Calculated properties

## V2MoAu, (100)-oriented film, ~9 Å thick, indexed on the ordered crystal's axes, outermost Au replaced by Pt
PBEsol results
electron work function: 4.14 eV

## hexagonal Ta2RuN3(10-10) surface [P-62m], slab thickness = 17.7 Å
HSE12 results
electron work function: 4.71 eV

## tetragonal LaPd4Sn6(001) surface [I-42m], slab thickness = 5.0 Å
r2SCAN+D3(BJ) results
electron work function: 4.35 eV

## tetragonal W5Mo4(101) surface [I4/mmm], slab thickness = 11.9 Å
PBEsol results
electron work function: 4.08 eV

## tetragonal Zr3Fe2Cu(110) surface [P4/mmm], slab thickness = 8.8 Å
PBEsol results
electron work function: 4.03 eV

## orthorhombic Sc2ZrO(100) surface [Cmmm], slab thickness = 7.2 Å
LDA results
electron work function: 3.13 eV

## Ti2TaNb3 [P-1], (010) surface, 16.0 Å film
SOGGA results
electron work function: 3.67 eV

## monoclinic BaAs3(010) surface [P2_1/c], slab thickness = 15.7 Å
rev-vdW-DF2 results
electron work function: 3.99 eV

## MoVS3Se, I substituting for S (site 2 of 3) in a sheet, 8.33% I
r2SCAN results
remark: doubtful
electron work function: 5.98 eV

## orthorhombic CrCoB(110) surface [Fmmm], slab thickness = 7.1 Å
r2SCAN results
remark: doubtful
electron work function: 4.14 eV

## tetragonal ZrTiSn(001) surface [P4/nmm], slab thickness = 7.7 Å
HSE06 results
electron work function: 3.60 eV

## orthorhombic Al2B3As3Sb2(010) surface [Imm2], slab thickness = 5.6 Å
HSE06 results
remark: doubtful: the cells may differ in a second way, such as a distortion that only some of them made, so their differences needn't come from the stated change
electron work function: 4.66 eV

## MoIrAl, (001) film, about 11 Å thick ({10-10} on the underlying hexagonal axes)
HSE06 results
electron work function: 5.04 eV

## tetragonal Mg3PtAu2(110) surface [P4/mmm], slab thickness = 9.0 Å
HSE06 results
electron work function: 4.10 eV

## AuCu [Pm-3m], (110) surface, 4.3 Å film
rev-vdW-DF2 results
electron work function: 5.31 eV

## Ti3Ir2Pd [P4/mmm], (101) surface, 11.1 Å film
MGGAC results
electron work function: 4.18 eV

## Cu7Al3 [C2/m], (100) surface, 12.8 Å film
r2SCAN results
electron work function: 4.29 eV

## Au6Cu5In [P2/m], (001) surface, 19.9 Å film
r2SCAN+rVV10 results
electron work function: 5.07 eV

## orthorhombic Ni5Si(010) surface [Cmmm], slab thickness = 10.2 Å
r2SCAN results
remark: doubtful
electron work function: 4.86 eV

## B19 TiPt(110) surface [Pmma], slab thickness = 8.2 Å
PBEsol results
electron work function: 4.37 eV

## hexagonal CrRhAs(10-10) surface [P-62m], slab thickness = 16.6 Å
r2SCAN results
remark: not the ground state
electron work function: 4.25 eV

## monoclinic Mg2Au2Ag3(001) surface [C2/m], slab thickness = 12.9 Å
r2SCAN results
electron work function: 4.10 eV

## BaPt4In6 [I-42m], (001) surface, 10.0 Å film
HSE06 results
electron work function: 4.05 eV

## Ir2Al8Ge [C2/m], (010) surface, 21.4 Å film
PBEsol results
electron work function: 4.37 eV

## PdAu2Sn4 [C2/m], (010) surface, 4.2 Å film
vdW-DF3-opt2 results
electron work function: 4.76 eV

## hexagonal Au2Cu(10-10) surface [P-62m], slab thickness = 19.5 Å
vdW-DF3-opt1 results
electron work function: 5.18 eV

## orthorhombic Zr5CN4(010) surface [Immm], slab thickness = 6.9 Å
r2SCAN results
electron work function: 2.39 eV

## W2Ga2Al7, (010)-oriented film, ~12 Å thick, indexed on the ordered crystal's axes, outermost Ga replaced by Cd
HSE06 results
electron work function: 3.37 eV

## Fe3SnGe, (10-11)-oriented film, ~8 Å thick, indexed on the ordered crystal's axes, outermost Fe replaced by Ru
PBEsol results
electron work function: 4.56 eV

## hexagonal Zr3CuAl3Si2(10-10) surface [P-62m], slab thickness = 11.6 Å
HSE06 results
electron work function: 3.50 eV

## Pt5Pd4 [Immm], (001) surface, 5.8 Å film
r2SCAN results
electron work function: 5.53 eV

## tetragonal Pd4NiIn5(110) surface [P4/mmm], slab thickness = 9.0 Å
HSE06 results
electron work function: 4.48 eV